Simulation summary

## amorphous form of HfF₄, top Hf atom (originally bonded to 6 F) carrying 2 OCH3 (the surface has 2 F fewer), 1.39 nm² slab cell
r2SCAN+rVV10 results
remark: one site of one small amorphous model
QTAIM charge of the Hf atom: 2.79 e
total Bader charge of the ligands: -1.18 e
outward shift of the Hf atom: 0.06 Å
minimum bond length of the Hf atom to the surface: 2.11 Å
number of bonds still linking the Hf atom to the surface: 3

## zinc-blende GeSi [F4̄3m], point defect Hf_Ge
r2SCAN results
Q_Bader(Hf), q = 0: 1.43 e

## gallium(III) nitride, point defect Hf_Ga
r2SCAN results
Q_Bader(Hf), q = +1: 2.35 e

## HfF4(100), top Hf atom (originally bonded to 6 F) carrying 1 Me2amd (the surface has 1 F fewer; Me2amd = N,N'-dimethylacetamidinate), 1.52 nm² cell
r2SCAN+rVV10 results
QTAIM charge of the Hf atom: 2.83 e
total Bader charge of the ligands: -0.43 e
outward shift of the Hf atom: 0.10 Å
minimum bond length of the Hf atom to the surface: 2.06 Å
number of bonds still linking the Hf atom to the surface: 5